First-principles data

Q: What does harmonic transition-state theory on r2SCAN+rVV10//rev-vdW-DF2 give for N2H4* → 2 NH2* on (CH3)3CN-precovered Mo(110) (2.9 (CH3)3CN/nm²) (surface cell area 1.75 nm²) (remark: the same calculation in rev-vdW-DF2 missed its lab check on clean surfaces' barriers)?
A: The log10 of the forward rate constant in s⁻¹ (200 °C) is 9.9, the log10 of the forward rate constant in s⁻¹ (300 °C) is 10.5, the log10 of the forward rate constant in s⁻¹ (400 °C) is 10.9 and the log10 of the backward rate constant in s⁻¹ (300 °C, per site at unit coverages) is -16.4.

Task: estimate the harmonic transition-state theory on RPBE//rev-vdW-DF2 result for CoCl2* → CoCl* + Cl* on Si-precovered Co/Si-terminated CoSi(100) (13.7 Si/nm²) (surface cell area 1.17 nm²) (remark: it may split as it lands; the saddle has no imaginary mode on a rigid slab).
Answer: log10 of the forward rate constant in s⁻¹ (200 °C) 12.9, log10 of the forward rate constant in s⁻¹ (300 °C) 12.9 and log10 of the forward rate constant in s⁻¹ (400 °C) 12.8

Task: estimate the RPBE//r2SCAN+rVV10 result for the etch step (*N)3SiF + H(g) → (*N)2SiHF + *N• (H• breaking the Si-N back bond, from the Si side) on amorphous Si3N4 with F and NH surface densities of 4.3 and 4.3 nm⁻², respectively (initial Si coordination: F at 1.58, N at 1.73, N at 1.77, N at 1.80 Å, bond broken: 1.80 Å, lateral cell area 1.16 nm²) (remark: r2SCAN+rVV10 missed its lab check on barriers; a lower path may exist; its edge-sharing tetrahedra may be unusually reactive; one patch of a glass that a learned potential made; one site of one small amorphous model; semilocal DFT tends to lower or remove radicals' barriers; the surface is metastable, as it has a lower form).
Answer: activation barrier (from the adsorbed state) 0.36 eV, transition-state energy (relative to the separated reactants) 0.35 eV, reverse barrier 0.98 eV and overall barrier (largest rise from any state to a later one) 0.36 eV

Task: estimate the DD-r2SCAN + one-dimensional multiphonon theory with HSE06 coupling result for a Hg substitutional on Ti (HgTi) in antiferrodistortive strontium titanium trioxide (overall spin moment 1 μB when the defect charge is -1, 0 μB when it is -2) (remark: one charge is never the lowest (negative U); the carrier changes its orbital on the way; depends on the cell's size; may include a distortion of the host itself; such values missed their lab check badly, and real capture can be far faster).
Answer: direct multiphonon capture cross-section at 300 K (electron capture at charge -1) 1.5e-20 cm²

Q: What does rev-vdW-DF2 give for the elementary step *SiI2 → *SiI + *I on tetragonal-phase MoSi2(110) with mixed Mo/Si termination (remark: the saddle has no imaginary mode on a rigid slab)?
A: The I-Si distance in the transition state (breaking bond) is 3.06 Å, the net Bader charge on the adsorbate in the transition state is -0.38 e and the zero-point correction to the forward barrier is 0.00 eV.

Q: What does HSE06 on r2SCAN geometries give for a Zn atom (bonded to 4 O at 1.89 to 2.25 Å) in a-GaZnO (Ga:Zn = 2:1) (pristine structure from quench run 7) (remark: such values missed their lab check; a learned potential made the glass)?
A: The quadrupole coupling C_Q of ⁶⁷Zn is 42.5 MHz.

Task: estimate the r²SCAN result for an added Al atom in copper dialuminide in #140 (on a Cu site, having kicked out the Cu atom).
Answer: relaxation volume (192-site supercell) 24.9 Å³ and distance from the defect atom to the nearest Cu atom 2.37 Å

Task: estimate the LAK on r2SCAN geometries result for an O atom (bonded to 2 In and 1 Ga; 1.87 Å from the defect) at interstitial H (charge +1; as a hydroxyl; nearest metals Ga at 2.3 Å, In at 2.6 Å, In at 2.8 Å, Ga at 3.1 Å and In at 3.2 Å) in amorphous 2:1:1 indium-gallium-zinc oxide (remark: such values missed their lab check; a learned potential made the glass; includes a lasting rearrangement of the glass).
Answer: quadrupole coupling C_Q of ¹⁷O 3.30 MHz